With ωB97X-D3(BJ), we obtain for gaseous ReI⁻ (sextet, anion of: rhenium monoiodide) a Re-I internuclear distance of 2.759 angstrom.